Simulation summary

Crystal  System  Method  Remark  Harmonic normal-mode frequency [cm-1]
low-cristobalite SiO₂(101) (single-silanol coverage: 4.9 nm⁻²)  band of the bend of OH bonded to Hf and O (the higher in wavenumber of 2 such; one mode per cell) at the reacting site after the step O-HfCl3* + H2O2 → O-HfCl2(OOH)* + HCl (earlier: HfCl4 binds at O-H and loses Cl as HCl), 1.6 nm² supercell  GGA-PBEsol  such values missed their lab check in r2SCAN+rVV10; the product may have lower forms  1259